Calculated properties

Calculations on Lu₂InGe (Amm2) with SevenNet-0 (machine-learned potential) yield a B_0 of 69 GPa.